Simulation summary

Within MACE-MPA-0 (machine-learned potential), Sn₂YCa (space group P4/mmm, No. 123) (remark: without LO-TO splitting) is found to have a maximum zone-center phonon frequency (no LO-TO splitting) of 184 cm⁻¹.

Within MACE-MPA-0 (machine-learned potential), GaVTa (space group Imma, No. 74) (remark: without LO-TO splitting) is found to have a maximum zone-center phonon frequency (no LO-TO splitting) of 300 cm⁻¹.

Within DFT-PBEsol, Ba2Cu2CoO2S2 (space group I4/mmm) (at 6 GPa) (remark: without LO-TO splitting) is found to have a maximum zone-center phonon frequency (no LO-TO splitting) of 559 cm⁻¹.

ordered Mg₀.₄Hg₀.₆Se₀.₆Te₀.₄ (space group R3m, No. 160) (-3% biaxial strain in the (0001) plane) was studied in DFT-PBEsol (remark: without LO-TO splitting), where its maximum zone-center phonon frequency (no LO-TO splitting) equals 314 cm⁻¹.

In₃Zn₃Co₃Zr₂Hf (space group Imm2, No. 44) (+1.5% biaxial strain in the (001) plane) was studied in DFT (r2SCAN) (remark: without LO-TO splitting), where its maximum zone-center phonon frequency (no LO-TO splitting) equals 233 cm⁻¹.

Within DFT-PBEsol, IrMoV₂ (space group Fm-3m, No. 225) (remark: without LO-TO splitting) is found to have a maximum zone-center phonon frequency (no LO-TO splitting) of 227 cm⁻¹.

Within hybrid DFT (HSE06), WNb₂HfO₁₀ (space group P4mm, No. 99) (remark: without LO-TO splitting) is found to have a maximum zone-center phonon frequency (no LO-TO splitting) of 1028 cm⁻¹.

TlAgGeCl₆ (space group P312, No. 149) was studied in SevenNet-l3i5 (machine-learned potential) (remark: without LO-TO splitting), where its maximum zone-center phonon frequency (no LO-TO splitting) equals 267 cm⁻¹.

Within GFN1-xTB (tight binding), white tin (tin) (remark: without LO-TO splitting) is found to have a maximum zone-center phonon frequency (no LO-TO splitting) of 207 cm⁻¹. As measured, it has a highest zone-centre phonon of 126.6 cm⁻¹ (β-Sn, Γ5 mode, zero-pressure value of fit to pressure data, Raman spectroscopy).

Pd₂HfP₂ (space group P-3m1, No. 164) was studied in DFT-PBEsol (remark: without LO-TO splitting), where its maximum zone-center phonon frequency (no LO-TO splitting) equals 331 cm⁻¹.

Within optB88-vdW, AuSrAs (space group P6₃/mmc, No. 194) (remark: without LO-TO splitting) is found to have a maximum zone-center phonon frequency (no LO-TO splitting) of 154 cm⁻¹.

TiW3 (space group P4/mmm) was studied in hybrid DFT (HSE06) (remark: without LO-TO splitting), where its maximum zone-center phonon frequency (no LO-TO splitting) equals 313 cm⁻¹.

Within MACE-MPA-0 (machine-learned potential), RuPd₂Sc₃ (space group P4/mmm, No. 123) (remark: without LO-TO splitting) is found to have a maximum zone-center phonon frequency (no LO-TO splitting) of 267 cm⁻¹.

titanium dibromide (space group R3m, No. 160) was studied in PET-OMat-S+D3(BJ) (machine-learned potential) (remark: without LO-TO splitting), where its maximum zone-center phonon frequency (no LO-TO splitting) equals 319 cm⁻¹.

Within PET-OMAD-S (machine-learned potential), HfSiGe₂O₈ (space group Cmmm, No. 65) (remark: without LO-TO splitting) is found to have a maximum zone-center phonon frequency (no LO-TO splitting) of 845 cm⁻¹.

Within MACE-MPA-0 (machine-learned potential), AlFe₂Si (space group P4/mmm, No. 123) (-3.6% biaxial strain in the (100) plane) (remark: without LO-TO splitting) is found to have a maximum zone-center phonon frequency (no LO-TO splitting) of 404 cm⁻¹.

Cd₂Sc (space group P6/mmm, No. 191) was studied in PET-OMAD-S (machine-learned potential) (remark: without LO-TO splitting), where its maximum zone-center phonon frequency (no LO-TO splitting) equals 174 cm⁻¹.

Within SevenNet-0 (machine-learned potential), MgSbO₃ (space group R-3, No. 148) (remark: without LO-TO splitting) is found to have a maximum zone-center phonon frequency (no LO-TO splitting) of 614 cm⁻¹.

Within DFT-PBEsol, ScAlN2 (space group R-3m) (-1.6% uniaxial strain along [11-20]) (remark: without LO-TO splitting) is found to have a maximum zone-center phonon frequency (no LO-TO splitting) of 690 cm⁻¹.

Within DFT-PBEsol, ordered Ba₀.₅Ca₀.₅BiO₂I (space group Amm2, No. 38) (+1% biaxial strain in the (001) plane) (remark: without LO-TO splitting) is found to have a maximum zone-center phonon frequency (no LO-TO splitting) of 512 cm⁻¹.

Sn₂HfSe₅Te (space group Cm, No. 8) was studied in rVV10 (remark: without LO-TO splitting), where its maximum zone-center phonon frequency (no LO-TO splitting) equals 204 cm⁻¹.

Sn₄Au₂Pd (space group R-3m, No. 166) (+1% uniaxial strain along [0001]) was studied in DFT-PBEsol (remark: without LO-TO splitting), where its maximum zone-center phonon frequency (no LO-TO splitting) equals 175 cm⁻¹.

BeZn3Se4 (space group P-4m2) was studied in DFT (r2SCAN) (remark: without LO-TO splitting), where its maximum zone-center phonon frequency (no LO-TO splitting) equals 507 cm⁻¹.

Within DFT-PBEsol, ZnCaSSe (space group Pmm2, No. 25) (remark: without LO-TO splitting) is found to have a maximum zone-center phonon frequency (no LO-TO splitting) of 282 cm⁻¹.